DFT results

Task: estimate the r2SCAN result for the Mg-H pair (Mg(Si)–Hᵢ) in α-quartz O₂Si (space group P3₂21, trigonal) (net spin moment: 1 μB for charge +2, 0 μB for charge +1) (remark: it has rearranged away from the named sites; the same atoms are lower as another defect; one charge would lose its carrier to a band).
Answer: total mass-weighted distortion ΔQ (+2/+1) 2.41 amu^½ Å and largest shift in atomic position between the relaxed +2 and +1 charge states 0.23 angstrom